First-principles data

HSE06 ΔSCF on r2SCAN+rVV10 geometries predicts that a Br atom (in Br2HHfO; bonded to Hf, and to Hf of the surface) of the adsorbed product of the step O-HfBr3* + H2O → O-HfBr2(OH)* + HBr (earlier: HfBr4 binds at O-H and loses Br as HBr) on surface-hydroxylated m-HfO₂(1̄11) (2.3 OH_t and 2.3 OH_br per nm²) (adsorbed at a surface density of 0.76 × 10¹⁴ per cm²) (remark: its lab check passed, but had no case like this; the product may have lower forms) has a Br 3d5/2 binding energy (referenced to the vacuum level of the adsorbate-free surface, calibrated to one measured line) of 73.93 eV.